Task: estimate the r²SCAN result for high-temperature hexagonal BaAl2O4.
Answer: electronic permittivity by r2SCAN 2.85

Task: estimate the r2SCAN, for the best-conducting or the mean polarisation result for ZrNbP [Pnma] (remark: above a zero of ε1 at 0.76 eV that is too damped to count).
Answer: energy of the lowest plasmon for the best-conducting or the mean polarisation 19.69 eV